Computed values

## reaction 1/2 [Cu(Me-amd)]2(g) + 1/2 chd(g) → Cu(s) + HMe-amd(g) + 1/2 C6H6(g), HMe-amd: N,N'-dimethylacetamidine, Me-amd: N,N'-dimethylacetamidinate, chd: 1,3-cyclohexadiene
CCSD(T) with measured sublimation enthalpies results
enthalpy of reaction at 298 K: -0.29 eV